When O-vacancy-assisted migration of O-site F in zircon-type HfSiO$_{4}$ (triply positive) is calculated with DFT-HSE06 (remark: The guest and the vacancy have formal charges of one sign, so they may repel, and be kept together only by the definition; The r2SCAN search in 324 sites also met a path whose top is at only about 1.7 eV), the E$_{m}$ (3D) is 2.53 eV and the highest solute-jump saddle-point energy E$_{sp}$ is 2.50 eV. When Cu-vacancy-assisted migration of Cu-site Zr in fcc Cu is calculated with DFT-r2SCAN, the E$_{m}$ (3D) is 0.86 eV, the highest solute-jump saddle-point energy E$_{sp}$ is 0.26 eV, the Arrhenius activation energy for diffusion is 1.71 eV, the energy of vacancy formation is 1.18 eV and the solute-vacancy binding energy (positive when binding is favorable) is 0.34 eV. We ran DFT-r2SCAN on Sn diffusing interstitially in zinc-blende InP (doubly positive) and found that its E$_{m}$ (3D) is 0.94 eV. When Ge diffusing interstitially in anatase TiO$_{2}$ (net charge +4) is calculated with DFT-r2SCAN (remark: this method missed its lab check), the E$_{m}$ (3D) is 1.33 eV. When N diffusing interstitially in ordered zinc-blende In$_{0.5}$Ga$_{0.5}$As (net charge 0, unpaired electrons: 1) is calculated with DFT-r2SCAN (remark: In r2SCAN, at the highest saddle, a mostly filled level lies 0.45 eV above the host's conduction edge, so with that method's gap the defect may not hold this charge there), the (0 0 1) in-plane migration barrier is 0.80 eV and the upper bound on the 3D migration barrier is 1.72 eV. We ran RPA+ on r²SCAN's orbitals on Na migration by the interstitial mechanism in ZnTe (zinc-blende, charge +1) (remark: this method missed its lab check) and found that its E$_{m}$ (3D) is 0.90 eV. We ran RPA+ on HSE06's orbitals on Zn migration by the interstitial mechanism in Y2O3 (bixbyite, charge +2) (remark: this method missed its lab check) and found that its E$_{m}$ (3D) is 0.73 eV. We ran DFT-HSE06 on Fe migration by the interstitial mechanism in Y3Al5O12 (garnet, charge +3, unpaired electrons: 5) (remark: this method missed its lab check) and found that its E$_{m}$ (3D) is 0.90 eV. We ran DFT-r2SCAN on H diffusing interstitially in tetragonal SrTiO$_{3}$ (singly positive) (remark: this method missed its lab check) and found that its E$_{m}$ (3D) is 0.34 eV. When Ga diffusing interstitially in β-Si$_{3}$N$_{4}$ (singly positive) is calculated with DFT-HSE06, the migration energy along [0 0 1] is 0.04 eV. When In migration by the vacancy mechanism in Al [Fm-3m] (fcc, on Al's site, paired with a vacancy of Al) is calculated with DFT-r2SCAN, the E$_{m}$ (3D) is 0.87 eV, the highest solute-jump saddle-point energy E$_{sp}$ is 0.40 eV, the Arrhenius activation energy for diffusion is 1.40 eV, the energy of vacancy formation is 0.79 eV and the solute-vacancy binding energy (positive when binding is favorable) is 0.26 eV. Measurements on Al (phase not stated) find an activation energy of diffusion of 1.2 eV (polycrystal, for In, 673 to 873 K, radioactive tracer). We ran r²SCAN on a learned potential's paths on Ba diffusing interstitially in witherite (BaCO$_{3}$) (ion charge: 2, path: the easiest) and found that its migration energy barrier is 0.51 eV. We ran DFT-r2SCAN on Cu diffusing interstitially in hexagonal La$_{2}$O$_{3}$ (singly positive) (remark: this method missed its lab check) and found that its activation energy for migration in the (0 0 1) plane is 0.29 eV. When Cr diffusing interstitially in 3C-SiC (singly positive, unpaired electrons: 5) is calculated with RPA+ on HSE06's orbitals (remark: this method missed its lab check), the E$_{m}$ (3D) is 3.02 eV. We ran RPA+ on HSE06's orbitals on Zn-vacancy-assisted migration of Zn-site Al in zinc-blende ZnS (singly negative) (remark: this method missed its lab check) and found that its E$_{m}$ (3D) is 1.47 eV. We ran DFT-r2SCAN on C diffusing interstitially in zinc-blende AlAs (net charge 0, unpaired electrons: 2) (remark: The search reached its limit of time before it had tried every likely hop, so a lower path is likelier than usual; If the spin changes on the way, to 0 unpaired electrons, the barrier in r2SCAN could be as low as 0.93 eV; If the spin changes on the way, to 0 unpaired electrons, the barrier in HSE06 could be as low as 0.80 eV) and found that its E$_{m}$ (3D) is 1.47 eV.